Within PBEsol, rhombohedral magnesium indium aluminum oxide (MgInAlO₄) in R3m (at 4.5 GPa) is found to have a volume change of -2.514 %. rhombohedral MgOSSr in R3m (at 16 GPa) was studied in PBE, where its volume change equals -15.16 %. rhombohedral lithium manganese gallium oxide (Li₂Mn₃GaO₈) in R3̄m (at 8 GPa) was studied in r2SCAN, where its volume change equals -4.681 %. Within PBEsol, tetragonal barium tantalum zirconium oxide (Ba₂TaZrO₆) in P4/mmm (at 5 GPa) is found to have a volume change of -2.629 %.